First-principles data

crystal  space group  system  theory  remark  formation energy [eV]
Sc6Si2Te3Se  No. 2  Sc_Si^{0}, 36-atom supercell, referenced to the pure elements  PBEsol  doubtful: the cell, or its vacuum, may be too small for this result  3.41
AgNCO  No. 160  H_i^{0}, 32-atom supercell, referenced to the pure elements  SevenNet-0 (machine-learned potential)  doubtful: the cell's symmetry or starting geometry may have kept it from a lower structure  1.66
SiGe  No. 5  V_Ge^{0} (site 3 of 3), 30-atom cell, Ge-rich growth conditions  PET-OMat-S (machine-learned potential)  -  3.02
Sr4P2ClBr  P2/m  neutral P vacancy (site 1 of 2), 32-atom cell, from the pure elements  SevenNet-l3i5 (machine-learned potential)  -  3.13
In3Ga5TeSe7  No. 156  V_Ga^{0} (site 1 of 5), 48-atom supercell, referenced to the pure elements  r2SCAN+D3(BJ)  -  3.19
Ga4Al3N3P4  No. 8  V_N^{0} (next to 1 Al and 3 Ga), 42-atom supercell, referenced to the pure elements  r2SCAN+D4  doubtful: it includes the strain energy of another functional's geometry  3.27
Ir5Ge7  I4mm  neutral Ir-on-Ge antisite (site 3 of 3), 36-atom cell, Ge-rich  SCAN+rVV10  doubtful: it includes the strain energy of another functional's geometry  2.82
SrIr2Si2  No. 139  N_i^{0}, 25-atom supercell, referenced to the pure elements  PET-OMat-S (machine-learned potential)  -  -1.81
SnIn2GeP4  No. 42  V_P^{0} (site 1 of 2), 32-atom supercell, referenced to the pure elements  MACE-MPA-0 (machine-learned potential)  doubtful: it relaxed to a cell whose proportions differ from the given one's by over 8%  0.02
MgLa2Ni3Sb4  No. 115  V_Ni^{0} (5-fold site), 30-atom supercell, referenced to the pure elements  MACE-MPA-0 (machine-learned potential)  -  0.36
TiTa2NbC4  No. 160  Ti_Ta^{0} (site 2 of 2), 32-atom supercell, referenced to the pure elements  MACE-MPA-0 (machine-learned potential)  -  -0.78
Al2Ge2O7  No. 11  V_Ge^{0} (site 1 of 2), 44-atom supercell, referenced to the pure elements  LDA  doubtful: it includes the strain energy of another functional's geometry  9.96